First-principles data

*N2H4 → *NH2NH + *H on CH3*-precovered Ru(0001), 5.9 CH3* nm⁻², 1.02 nm² cell; harmonic transition-state theory on RPBE//rev-vdW-DF2; log10 k_fwd (s⁻¹) at 200 °C: 6.9; log10 k_fwd (s⁻¹) at 300 °C: 8.0; log10 k_fwd (s⁻¹) at 400 °C: 8.9; log₁₀(k_−1/s⁻¹), reverse step, per site with θ = 1 for each reacting adsorbate, T = 300 °C: 1.9
BH2OC(CH3)(CHC(CH3)(O))* → BH2* + acac* on Mo(111), acac: acetylacetonate; harmonic transition-state theory on RPBE//rev-vdW-DF2 (remark: a lower, chelated state may have been missed); log10 k_fwd (s⁻¹) at 200 °C: 10.2; log10 k_fwd (s⁻¹) at 300 °C: 10.7; log10 k_fwd (s⁻¹) at 400 °C: 11.0
IrCl(CO)3* → Ir(CO)3* + Cl* on Ir(111) precovered with 6.8 Cl/nm², 1.03 nm² cell; harmonic transition-state theory on rev-vdW-DF2 (remark: this method missed its lab check on clean surfaces' barriers; the barrier may be too high, as the path starts above the reactants' lowest state; the saddle has no imaginary mode on a rigid slab; may be too fast, as any rise to the separated fragments isn't counted); log10 k_fwd (s⁻¹) at 200 °C: 6.8; log10 k_fwd (s⁻¹) at 300 °C: 7.8; log10 k_fwd (s⁻¹) at 400 °C: 8.6; log10 of the reactive sticking probability at 300 °C, assuming no blocking by the layer: 0.0
elementary step CH2CHCC* + O* → CHCHCC* + OH* on Rh(100); harmonic transition-state theory on optB88-vdW//rev-vdW-DF2 (remark: the same calculation in rev-vdW-DF2 missed its lab check on barriers); lg(kf/s⁻¹) at 200 °C, site-normalised, unit coverages: -0.1; lg(kf/s⁻¹) at 300 °C, site-normalised, unit coverages: 2.1; lg(kf/s⁻¹) at 400 °C, site-normalised, unit coverages: 3.7; log₁₀(k_−1/s⁻¹), reverse step, per site with θ = 1 for each reacting adsorbate, T = 300 °C: 1.8